First-principles data

The band of the symmetric Si-O stretch of O bonded to two Si (mixed with the symmetric Si-C stretch of CH3 bonded to Si; one mode per cell) at the reacting site after the step O-H* + SiMe3(NMe2) → O-SiMe3* + HNMe2 on Si(100)-(2×1) with coadsorbed OH and H (one pair per dimer, all OH along one edge of the dimer row) (1.2 nm² supercell) was studied in PBEsol (remark: not checked against measurements; the product may have lower forms), where its IIR per cell (E ⊥ surface) equals 0.3 km/mol.

Within r2SCAN+rVV10, K on Zn's site in ZnTe (F-43m) is found to have a QTAIM charge of the K atom with the defect in the +1 charge state of 0.76 e and a QTAIM charge of the K atom with the defect in the -1 charge state of 0.70 e.

An ordered monolayer of the sulfonic acid C8H18O3S (R-SO3H → RSO3* + H*, R = octyl, H* on a surface anion) on clean GaN(10-10) was studied in rev-vdW-DF2 (remark: not checked against measurements; a small difference, which magnifies errors), where its energy change per molecule added on taking the packing density from 2.43 to 3.04 per nm² (negative if energy is released) equals -4.7 eV and its energy change per molecule added on taking the packing density from 3.04 to 4.06 per nm² (negative if energy is released) equals -2.9 eV.

An O atom (bonded to 3 Al at 1.74 to 1.99 Å; 2.5 Å from the defect's centre; 5.3 Å into the amorphous Al2O3 from the interface) at an O vacancy (charge +2; 5.2 Å into the amorphous Al2O3 from the interface) in a stack of amorphous Al2O3 on amorphous InGa3Zn2O8 was studied in PBEsol ΔSCF on HSE06 geometries (remark: atoms' shifts narrowly missed their lab check; one small model of the interface), where its EB − ⟨EB⟩ for O 1s (average taken inside the amorphous Al2O3 without the defect) equals 0.26 eV, its ΔE_init(O 1s) relative to the mean binding energy inside defect-free a-Al2O3 equals 0.42 eV and its final-state relaxation component of the oxygen 1s photoemission shift from the average line inside the amorphous Al2O3 before the defect is introduced equals -0.16 eV.

Be at the Cu/TiN coincidence phase boundary with (111) planes facing each other and N-terminated TiN (0.66 nm² of interface per solute atom, surface cell ratio 4:3, relative rotation 30°, residual TiN strain -2.4% / -2.4%) was studied in PBEsol (remark: the same calculation in r2SCAN missed its lab check; an idealized interface, with no sites tried inside the TiN), where its solute-induced change in the work of separation per solute atom in the Rice-Wang model, solute on the TiN side after fracture (negative = embrittling) equals -1.91 eV.

Within r²SCAN, platinum cobalt oxide (R-3m, rhombohedral) (delafossite structure, in shear on (0001) along [01-10], other stresses relaxed) is found to have a true shear stress at a shear strain of 21% of 19.5 GPa, a true shear stress at a shear strain of 24.5% of 23.1 GPa, a true shear stress at a shear strain of 28% of 26.7 GPa, a true shear stress at a shear strain of 31.5% of 30.1 GPa, a true shear stress at a shear strain of 35% of 32.7 GPa and a true shear stress at a shear strain of 36.8% of 33.4 GPa.

Within r2SCAN+rVV10//rev-vdW-DF2, MoO dissociation (MoO* → Mo* + O*) on Mo3Si(110), Si terminated, at an Si precoverage of 14.8 per nm² (1.35 nm² surface supercell) (remark: the same calculation in rev-vdW-DF2 missed its lab check on clean surfaces' barriers; the surface itself rearranges; the layer has a lower arrangement that the search missed; the barrier may be too high, as the path starts above the reactants' lowest state; the saddle has no imaginary mode on a rigid slab; a lower path, on which other bonds change too, may exist) is found to have a transition-state energy relative to the separately adsorbed products of 1.47 eV.

Within r2SCAN ΔSCF on HSE06 geometries, an O atom (bonded to 2 Al at 1.77 to 1.78 Å and 1 Hf at 2.04 Å; 3.7 Å from the defect's centre; 1.0 Å into the amorphous Al2O3 from the interface) at interstitial H (charge +1; 0.7 Å into the amorphous HfO2 from the interface) in a stack of amorphous HfO2 on amorphous Al2O3 (remark: atoms' shifts narrowly missed their lab check; one small model of the interface; includes a wider rearrangement of the stack) is found to have an EB − ⟨EB⟩ for O 1s (average taken inside the amorphous Al2O3 without the defect) of 0.75 eV.

Within r2SCAN on HSE06 geometries, the (N_O–N_O) defect complex in tetragonal germanium oxide (charge 0, spin 1, about C2h symmetry, nucleus: O with 3 Ge at 1.88 to 1.90 Å, 2.69 Å from the atom with the most spin, mean of 4 alike) (remark: in a test radical the isotropic part was over 25% off the all-electron value) is found to have a ¹⁷O isotropic hyperfine coupling constant of -1.00 MHz and a ¹⁷O anisotropic hfi parameter (A∥ − a)/2 of -1.39 MHz.

Within r2SCAN ΔSCF on r2SCAN+rVV10 geometries, an N atom (bonded to 2 H and N, and to Ga of the surface) of intact adsorbed N2H4 on pristine In0.5Ga0.5As(110) (coverage 0.69 × 10¹⁴ cm⁻²) (remark: not checked against measurements; the alloy is an ordered stand-in) is found to have a N 1s binding energy shift relative to N bonded to 2 H and N in gas-phase N2H4 of -0.24 eV, a N 1s chemical shift in the initial-state approximation, referenced to nitrogen bonded to 2 H and one N in the free N2H4 molecule of 2.66 eV and a final-state contribution to the N 1s core-level shift relative to N bonded to 2 H and N in gas-phase N2H4 of -2.90 eV.

An O atom (neighbours Ga at 1.88 Å (which has 5 O), In at 2.01 Å (5 O), In at 2.09 Å (6 O)) in non-crystalline InGaZnO4 formed by cooling at 270 kelvin per picosecond (1 eV broadening applied, energies calibrated with the experimental ZnO peak, for defect-free quenched realization 8 after reorganising to a lower-energy structure) was studied in r2SCAN with half a core hole (remark: not checked against measurements; a learned potential made the glass), where its peak absorption cross section at the oxygen K edge (1st peak out of 5) equals 0.63 Mb, its O K-edge absorption cross section at the 2nd of 5 peaks equals 0.83 Mb, its O K-edge XANES intensity at the top of peak 3 of 5 (as a cross section) equals 0.94 Mb, its σ_abs at the 4th of 5 O K-edge maxima equals 0.88 Mb and its σ_abs at the 5th of 5 O K-edge maxima equals 0.51 Mb.

The (Y_Al–N_O) defect complex in alpha-aluminium oxide (charge-state-specific ground-state geometry) was studied in r²SCAN (remark: the pair may not be bound; not checked against measurements), where its acceptor level (0/-1) above Ev equals 2.56 eV, its dε(0/-1)/dP, referenced to the VBM equals 7 meV/GPa and its ∂(E_CBM − ε(0/-1))/∂P equals 43 meV/GPa.

Au impurity at the bcc-Mo Σ13(510)[001] STGB (solute on the Mo site 1.3 Å away from the interface plane, boundary area of 0.76 nm² per solute atom) was studied in r²SCAN (remark: this method missed its lab check), where its solute binding energy relative to a substitutional site in bulk Mo, negative if bound equals -0.81 eV.

Within DD-RSH-CAM, Fe_i in rhombohedral perovskite lanthanum aluminum oxide is found to have a distance between Fe and its nearest neighbor O in the +3 charge state of 1.78 Å, a distance between Fe and its nearest neighbor O in the +2 charge state of 1.91 Å, a distance between Fe and its nearest neighbor O in the +1 charge state of 1.97 Å and a distance between Fe and its nearest neighbor O in the 0 charge state of 2.04 Å.

A Zn atom (neighbours O at 1.87 and 1.99 Å; nearest metal Zn at 2.98 Å; 3.3 Å from the defect) with the most spin in its sphere at an O vacancy holding one H (charge 0; as H on metal; the missing O was bonded to 2 Ga and 1 Zn; nearest metals Ga at 1.7 Å, Zn at 2.0 Å, Ga at 2.9 Å, Zn at 3.0 Å and Zn at 3.3 Å) in amorphous Ga-Zn oxide (Ga:Zn = 1:5) was studied in r²SCAN (remark: a learned potential made the glass; it may ionize in a larger cell; this form is never the stable one in HSE06), where its s contribution to the local spin moment in the PAW sphere equals 0.138 electrons, its p contribution to the atom's net spin in its projector augmented-wave (PAW) sphere equals 0.061 electrons and its d-projected spin population within the atomic PAW sphere equals -0.004 electrons.

Within transition-state theory on HSE06-D3(BJ)//r2SCAN+rVV10 with a CCSD(T) cluster correction, the reaction NH2(g) + H* → NH3(g) (abstraction by a radical) at a surface C atom on H-passivated diamond(001) (2×1) (surface cell area 1.01 nm²) (remark: r2SCAN+rVV10 missed its lab check on barriers) is found to have a log10 of the reaction rate per free site in s⁻¹ from the gas at 1 Torr and 700 °C of 2.0, a log10 of the reaction rate per free site in s⁻¹ from the gas at 1 Torr and 900 °C of 2.4 and a log10 of the reaction rate per free site in s⁻¹ from the gas at 1 Torr and 1100 °C of 2.7.

An added Si atom (bonded to 4 O at 1.62 to 1.72 Å; 2.9 Å into the amorphous Al2O3 from the electrode's outer plane) at Si on Al's site (2.9 Å into the amorphous Al2O3 from the electrode's outer plane) in a stack of TaN(001)/a-Al2O3/TaN(001) stack with 4.8 extra O atoms per nm² was studied in r2SCAN ΔSCF (remark: atoms' shifts narrowly missed their lab check; one small model of the interface; the stack has a lower, rebuilt form; the oxide's binding energies are probably too high), where its Si 2p CEBE (zero at EF, scale calibrated to one measured line) equals 103.46 eV.

an isolated ZnO(0001) slab of 6 cation planes built from the P6_3mc wurtzite phase (2×2 supercell, 4 NH2⁻ adsorbed on the positive surface and as many H⁺ on the negative surface per 36 Å² cell) was studied in r2SCAN+rVV10 (remark: not checked against measurements; some molecules are loosely bound and turn easily; sensitive to the arrangement of H; the k-mesh can miss a band edge), where its electron affinity (EA) based on the bulk conduction band edge, on the face with positive polarisation charge equals 2.91 eV and its electron affinity χ of the negatively poled surface, referenced to the bulk conduction band minimum equals 3.03 eV.

Within r²SCAN, the (S_O–N_O) defect complex in beta-gallia (charge state -1, at two O sites coordinated by 4 Ga at 1.87–2.07 Å and 3 Ga at 1.84–1.94 Å, respectively) (remark: such values missed their lab check, which had only other elements) is found to have an initial-state Ga 2p BE shift vs. the perfect crystal (avg. of 2 atoms, 1.6 Å from defect center) of -0.53 eV, an initial-state Ga 2p BE shift vs. pristine bulk (one atom, 2.5 Å from defect center) of -0.61 eV, an initial-state Ga 2p BE shift vs. pristine bulk (one atom, 3.2 Å from defect center) of -0.73 eV, a mean Ga 2p BE shift vs. defect-free bulk in the initial-state approximation (2 atoms 3.3 Å from the defect centre, lower-valued of 2 groups at this distance) of -0.37 eV and an initial-state chemical shift of the gallium 2p binding energy, referenced to the perfect lattice, for the atom with the higher value of 2 distinct kinds lying 3.3 Å from the centre of the defect of 0.00 eV.

Within ωB97M-V/SMD//B3LYP-D4, SiO2 etching by aqueous OH⁻ plus N(CH3)4⁺ (cluster Si(OSiH3)(OH)F-OSiH3, Si-O bond broken) (extra explicit H2O: 3, etchant: 1 mol/L, preassociated, mechanism: associative) (remark: this method missed its lab check; the change with temperature is unreliable) is found to have an overall free-energy barrier ΔG‡ (80 °C, largest climb from the reactants or any earlier minimum) of 61.3 kJ/mol and a common logarithm of the transition-state theory (TST) rate per bond per second with 1 molar pre-associated etchant at 80 °C of 3.8.

ZrO2 + 12.5 at.% Ti (cation basis), orthorhombic Pbca, antipolar (Zr28Ti4O64 SQS supercell, one configuration, matched to the polar phase's (001) plane at +2% biaxial strain, own lowest-energy orientation) was studied in PBEsol (remark: not checked against measurements), where its shortest lattice parameter of the pseudocubic cell equals 4.896 Å, its middle pseudocubic lattice parameter equals 5.107 Å and its long-axis lattice parameter of the pseudocubic cell equals 5.346 Å.

Within DD-r2SCAN, the (Y_Hf–Lu_Hf) defect complex in monoclinic hafnium dioxide (charge-state-specific ground-state geometry) (remark: the pair may not be bound; its two charges lie on unlike sites or axes; not checked against measurements) is found to have a transition level (0/-2) above Ev of 1.48 eV, a dε(0/-2)/dP, referenced to the VBM of 7 meV/GPa and a ∂(E_CBM − ε(0/-2))/∂P of 0 meV/GPa.

Within rev-vdW-DF2, RuCl4 adsorbed on Ru(0001) precovered with 15.7 Zn per nm² (1.02 nm² cell) is found to have a total net Bader charge summed over the adsorbate atoms of -1.64 e, a ΔWF on adsorption of 0.62 eV and a harmonic ν_max of the adsorbate of 276 cm^-1.

single Sr atom on suspended 1H-MoS2 monolayer with three S-column vacancies surrounding a single ring was studied in HSE06+rVV10 on r2SCAN+rVV10 geometries (remark: not checked against measurements), where its ΔE‡ for passage through the sheet, relative to the landing site equals 4.17 eV.